According to r2SCAN, rhombohedral Al2PbAs2S (space group R3m, No. 160) has a density of 5.04 g/cm³, an energy above competing phases of 52 meV/atom and a cohesive energy of 3.72 eV/atom. At the r2SCAN level, hexagonal Sr3MnN3 (space group P63/m, No. 176) shows a density of 4.49 g/cm³, an energy above competing phases of -27 meV/atom, a cohesive energy of 4.17 eV/atom and a states at Fermi level of 0.45 per eV per atom. According to r²SCAN+U, MnReO4 (space group C2/m) has a density of 7.57 g/cm³. According to LDA, trigonal Ag2PtCl6 (space group P-31m, No. 162) has a density of 5.62 g/cm³. According to r²SCAN+rVV10, monoclinic K3Lu3Pt2S10 (space group Cm, No. 8) has a density of 5.00 g/cm³, an energy above competing phases of 87 meV/atom and a cohesive energy of 4.81 eV/atom. According to r2SCAN, trigonal Ba2SrF6 (space group P-3m1, No. 164) has a density of 4.72 g/cm³, an energy above competing phases of 14 meV/atom and a cohesive energy of 5.43 eV/atom. At the r2SCAN level, CsAgTe (space group Pnma) shows a density of 4.41 g/cm³ and a cohesive energy of 2.70 eV/atom. At the r²SCAN+U level, Ca2VO4 (space group P42/ncm) shows a density of 3.83 g/cm³ and an energy above competing phases of 9 meV/atom.